Simulation summary

Calculations on TaAu₃SeTe₃ (space group No. 160) with HSE06 hybrid DFT yield a formation energy from the elements of -0.3 eV atom⁻¹. With PET-OMat-S (machine-learned potential), we obtain for Al₄LaY (space group No. 216) a formation energy from the elements of -0.5 eV atom⁻¹. With rVV10, we obtain for AgCu₃Br₄Cl₄ (space group No. 12) a formation energy from the elements of -0.6 eV atom⁻¹. With MACE-MPA-0 (machine-learned potential), we obtain for PbSn₃In₄ (space group No. 21) a formation energy from the elements of 0.0 eV atom⁻¹.